Computed values

Task: estimate the DFT (r2SCAN) result for YSc5Au6 in Immm.
Answer: ΔE_f -0.9 eV/atom

Q: What does DFT (r2SCAN) give for Ca2Ir2Ga3Al in Cm?
A: The ΔE_f is -0.7 eV/atom.